DFT results

Formula & Case & Functional & Remark & Mean length of the bonds involved in the stretch [Å] \\
\hline
α-cristobalite SiO2(101) with 4.9 single silanols per nm² & band of the Si-O stretch of OH bonded to Si (mixed with the bend of OH bonded to Si; motion of the slab's own bonds; 3 modes per cell) at the reacting site before the step O-H* + SiPh(OMe)3 → O-SiPh(OMe)2* + MeOH, 1.6 nm² cell & rev-vdW-DF2 & - & 1.644 \\
otherwise H-passivated (111) surface of Si & band of the Si-H stretch of SiH bonded to three Si (one mode per cell) at the reacting site after the step PH3(g) → PH2* + H* (at two neighbouring top atoms (bare Si and bare Si)), 1.2 nm² cell & PBEsol & the product may have lower forms & 1.508 \\